DFT results

Q: What does r²SCAN give for Ni-for-Al substitution at the Σ5 (310)[001] symmetric tilt grain boundary in IrAl of CsCl type (substituting for Al 1.3 Å from the boundary plane, one solute atom per 0.85 nm²) (remark: not checked against measurements)?
A: The E_seg vs. substitutional solute in bulk IrAl (E_seg < 0: segregation favored) is -0.28 eV.